{"compound": "BaAg2GaGe", "system": "slab model of the (100) surface, film thickness ~9 Å, plane indexed on the ordered lattice, Au replacing the outermost Ag atoms", "method": "DFT (PBEsol)", "remark": "doubtful", "average DOS within approximately ±0.2 eV of the Fermi level [states/eV per atom]": 0.548}